DFT results

Compound, Space group, Method, Average distance from the As site to its 4 nearest neighbors [Å]
In2GaAlAs4, Pm, GGA-PBE, 2.583
In4GaAlAs6, Cm, GGA-PBEsol, 2.578
Zn3As2O8, C2/c, GGA-PBE, 1.733